{"formula": "SnSbO2Cl", "sg": "Cmcm, orthorhombic", "xc": "DFT (PBEsol)", "bulk modulus B0 [GPa]": 61}
{"formula": "In3BiTe", "sg": "P21/m, monoclinic", "xc": "PET-MAD-S 1.6 (machine-learned potential)", "remark": "doubtful: it relaxed to a cell whose proportions differ from the given one's by over 8%", "bulk modulus B0 [GPa]": 11}
{"formula": "Rb4O8I3Cl", "sg": "Imm2", "xc": "MACE-MPA-0 (machine-learned potential)", "bulk modulus B0 [GPa]": 19}
{"formula": "Sr2NiGe", "sg": "R3m, rhombohedral", "xc": "DFT (PBEsol)", "bulk modulus B0 [GPa]": 26}
{"formula": "SnSi5N8", "sg": "Pm, monoclinic", "xc": "MACE-MPA-0 (machine-learned potential)", "bulk modulus B0 [GPa]": 176}
{"formula": "In2Al5P3Sb4", "sg": "R3m, rhombohedral", "xc": "DFT (LDA)", "bulk modulus B0 [GPa]": 62}
{"formula": "Na2BeGeCl6", "sg": "R3, rhombohedral", "xc": "MACE-MPA-0 (machine-learned potential)", "bulk modulus B0 [GPa]": 14}
{"formula": "MgCd2Hg2O5", "sg": "C2/m, monoclinic", "xc": "MACE-MPA-0 (machine-learned potential)", "bulk modulus B0 [GPa]": 105}